MoAsO4 (P2_1/c); r2SCAN+DMFT on the frontier bands at 600 K; instantaneous m_loc along one axis (DMFT, frontier bands) 1 Bohr magnetons
perovskite CaMoO3, bands: r2scan, kelvin: 600; r2SCAN+DMFT on the frontier bands at 600 K; instantaneous m_loc along one axis (DMFT, frontier bands) 1.64 Bohr magnetons